Calculated properties

vdW-DF3-opt1 gives Sr3Sc2O6 in I4/mmm (+2.4% biaxial strain in the (001) plane) a volume of 15.3 Å3/atom.